Calculated properties

Task: estimate the r2SCAN result for cubic Cu (Fm-3m, #225).
Answer: electron-phonon coupling constant λ 0.125 and electron mean free path at room temperature 40.01 nm
Experiment gives it an electron–phonon coupling constant of 0.08 (femtosecond pump-probe reflectivity).

Q: What does MACE-MPA-0 (machine-learned potential) give for tetragonal Ru<sub>2</sub>GeHf (P4/mmm, #123)?
A: The c<sub>44</sub> is 90.09 GPa, the Voigt-Reuss-Hill Poisson ratio ν<sub>VRH</sub> is 0.308, the longitudinal wave velocity of the polycrystalline aggregate is 5.361 km/s, the transverse sound velocity v<sub>t</sub> of the polycrystalline aggregate is 2.825 km/s and the Debye temperature Θ<sub>D</sub> from the average sound velocity is 378.9 K.

Task: estimate the PBEsol result for L11 PtCu (R-3m) (+1% biaxial strain in the (0001) plane).
Answer: volume 13.6 Å3/atom

Q: What does AM05 give for trigonal NbTaC (P3m1, #156)?
A: The volume is 13.7 Å3/atom.

Task: estimate the PBEsol result for B20 PtAl (P213) (at 1.5 GPa).
Answer: density of electronic states g(E) within roughly 0.2 eV on either side of the Fermi level 0.163 states/eV per atom

Task: estimate the r2SCAN result for Zr2NbCN2 (P-3m1).
Answer: calculated E<sub>gap</sub> 0.00 eV

Q: What does MACE-MPA-0 (machine-learned potential) give for rhombohedral WVHfC<sub>2</sub> (R3m, #160)?
A: The softest optical mode frequency at q = 0 (negative if unstable) is 86.18 cm-1.

Task: estimate the LDA result for antiperovskite Sr3NSb (Pm-3m) (+2.4% biaxial strain in the (111) plane).
Answer: volume 27.2 Å3/atom

Q: What does PBEsol give for WAlN2 (P3m1)?
A: The E<sub>form</sub> is -0.70 eV atom⁻¹.

Q: What does PBEsol give for AuCu3-type In<sub>3</sub>Y (in the unit cell of YSn<sub>3</sub>)?
A: The Fermi velocity averaged over the Fermi surface is 6.651 10⁵ m/s, the isotropic shear modulus μ (Hill approximation) is 24.22 GPa, the Hill-averaged Young's modulus is 62.35 GPa, the c<sub>11</sub> is 79.96 GPa, the c<sub>12</sub> is 33.33 GPa and the c<sub>44</sub> is 24.84 GPa.

Q: What does PBEsol give for NaTlO2 (R-3m) (remark: without LO-TO splitting)?
A: The maximum zone-center phonon frequency (no LO-TO splitting) is 421 cm-1.

Q: What does LDA give for trigonal Mg<sub>2</sub>SrN<sub>2</sub> (P-3m1, #164) (uniaxial strain ε = +0.8% along [11-20])?
A: The calculated minimum direct band gap is 1.823 eV.